Task: estimate the PBEsol+DMFT result for Ag$_{2}$CuF$_{4}$ in No. 64 (-0.5% biaxial strain in the (001) plane).
Answer: maximum long-time d-shell magnetic moment in the paramagnetic phase 0.938 μB and largest equal-time local magnetic moment of any d shell 0.981 μB

Task: estimate the HSE03 result for Al$_{2}$TeO$_{6}$ in No. 162 (-3% biaxial strain in the (11-20) plane).
Answer: theoretical E$_{gap}$ 3.92 eV

Task: estimate the HISS result for Na2TiN2 in P-3m1.
Answer: single-crystal elastic constant C33 23.05 GPa, single-crystal elastic constant C44 1.22 GPa and ν (Hill average) 0.281

Task: estimate the optB86b-vdW result for Cu$_{5}$S in No. 12.
Answer: density of electronic states g(E) within roughly 0.2 eV on either side of the Fermi level 0.328 states/eV per atom

Q: What does SevenNet-l3i5 (machine-learned potential) give for MnFeCd in No. 62?
A: The formation energy per atom is 0.32 eV per atom.

Q: What does PBEsol give for Pb$_{6}$STe$_{5}$ in No. 12?
A: The cell parameter a is 23.27 Å, the b-axis length is 4.484 Å, the lattice parameter c is 7.762 Å, the mass density is 8.323 g/cc, the average distance from each atom to its closest neighbor is 3.118 Å and the ∠(a, c) of the conventional cell is 109.5 degrees.

Task: estimate the r2SCAN+D3(BJ) result for SrSc2O4 in C2/m.
Answer: theoretical E$_{gap}$ 3.65 eV

Task: estimate the PET-OMat-S (machine-learned potential) result for MgNbCu$_{2}$ in No. 225 (remark: without LO-TO splitting).
Answer: top zone-centre optical mode 287 cm⁻¹

Task: estimate the SCAN+rVV10 result for KAlTe$_{2}$ in No. 140.
Answer: V/N 31.9 Å³/atom

Task: estimate the r2SCAN result for CsFeI$_{3}$ in No. 194 (spins alternating (0001) planes).
Answer: net magnetization 0.00 μ_B/atom

Q: What does B1WC give for C$_{2}$H$_{6}$N$_{10}$O$_{2}$ in No. 2 (+2% biaxial strain in the (001) plane)?
A: The theoretical minimum direct band gap is 4.738 eV.

Task: estimate the PBE0 result for Bi$_{2}$Sb$_{4}$SeTe$_{8}$ in No. 156 (+6.75% shear strain between [1-100] and [11-20]).
Answer: theoretical E$_{gap}$ 0.82 eV

Task: estimate the vdW-DF-C09 result for NaAlSiTe$_{4}$ in No. 82.
Answer: Θ$_{D}$ (elastic) 153.9 K

Task: estimate the LDA result for Ba$_{2}$Cu$_{2}$Cr$_{2}$TeS$_{5}$ in No. 6.
Answer: net magnetization 0.50 μ_B/atom

Task: estimate the PBEsol result for In$_{4}$Ga$_{2}$P$_{3}$As$_{3}$ in No. 156.
Answer: lowest zone-center optical phonon frequency (negative if imaginary) 30.83 cm⁻¹

Q: What does PET-OMAD-S (machine-learned potential) give for Cu2ZnGeTe4 in I-42m?
A: The V/N is 26.8 Å³/atom.

Task: estimate the MACE-MPA-0 (machine-learned potential) result for Ba$_{3}$ZrTi$_{2}$O$_{9}$ in No. 25 (+2% biaxial strain in the (010) plane).
Answer: ΔE vs. the undeformed cell 6.947 meV atom⁻¹ and average in-plane normal stress (+ tensile, − compressive) 3.741 GPa

Q: What does SevenNet-l3i5 (machine-learned potential) give for Cu$_{3}$CoPtNi in No. 99 (remark: without LO-TO splitting)?
A: The top zone-centre optical mode is 296 cm⁻¹.

Q: What does PBEsol+DMFT give for Nb$_{5}$Mn in No. 123?
A: The maximum long-time d-shell magnetic moment in the paramagnetic phase is 0.319 μB, the largest equal-time local magnetic moment of any d shell is 2.002 μB and the m*/m$_{band}$ is 1.173.

Task: estimate the r2SCAN result for Ti$_{6}$Zn$_{2}$C in No. 225.
Answer: density of electronic states g(E) within roughly 0.2 eV on either side of the Fermi level 1.464 states/eV per atom

Q: What does PBEsol give for Sc$_{2}$ZrCo$_{3}$ in No. 123?
A: The V/N is 15.0 Å³/atom.

Q: What does PET-OMAD-S (machine-learned potential) give for Zr$_{3}$C$_{2}$N in No. 71 (remark: without LO-TO splitting)?
A: The top zone-centre optical mode is 608 cm⁻¹.

Task: estimate the BEEF-vdW result for fluorite-type PtSn2 in Fm-3m (+6.75% shear strain between [110] and [001]).
Answer: theoretical E$_{gap}$ 0.00 eV

Task: estimate the PBEsol result for TiNb5NiPt in Pmm2 (+1.5% biaxial strain in the (100) plane, other dimensions held).
Answer: density of electronic states g(E) within roughly 0.2 eV on either side of the Fermi level 0.841 states/eV per atom, ΔE vs. the undeformed cell 10.77 meV atom⁻¹ and average in-plane normal stress (+ tensile, − compressive) 6.842 GPa

Q: What does WC give for AgInSeTe in No. 160 (-2.4% biaxial strain in the (0001) plane) (remark: doubtful)?
A: The avg. Fermi velocity v$_{F}$ is 3.256 10⁵ m/s.

Q: What does GFN1-xTB (tight binding) give for Ag6Cu in R-3?
A: The single-crystal elastic constant C44 is 16.09 GPa, the ν (Hill average) is 0.419, the longitudinal acoustic velocity (polycrystalline average) is 3.801 km/s, the speed of sound (shear waves, polycrystal) is 1.417 km/s and the Θ$_{D}$ (elastic) is 181.8 K.

Task: estimate the PET-OMat-S+D3(BJ) (machine-learned potential) result for Hf$_{2}$SnS$_{2}$Se$_{4}$ in No. 156.
Answer: formation energy per atom -1.10 eV per atom

Q: What does optB86b-vdW give for Nb$_{4}$Ga$_{3}$Al in No. 25?
A: The density of electronic states g(E) within roughly 0.2 eV on either side of the Fermi level is 0.283 states/eV per atom.

Task: estimate the HSE06 result for Mg$_{3}$La$_{3}$NiPd$_{2}$ in No. 189 (+2% biaxial strain in the (10-10) plane).
Answer: V/N 23.9 Å³/atom

Task: estimate the revPBE0 result for AuCl$_{3}$ in No. 14.
Answer: strong-absorption onset (α = 10 μm⁻¹) 3.523 eV, R at 589 nm 13.89 %, optical constant n at 589 nm 2.188, k at 589 nm 0.000, optical constant n at 193 nm 1.555 and k at 193 nm 1.276

Task: estimate the CHGNet 0.3.0 (machine-learned potential) result for AgCO3 in R-3c (+3% biaxial strain in the (0001) plane).
Answer: V/N 12.2 Å³/atom

Task: estimate the r2SCAN result for NbCrMo6 in P4/mmm.
Answer: density of electronic states g(E) within roughly 0.2 eV on either side of the Fermi level 0.543 states/eV per atom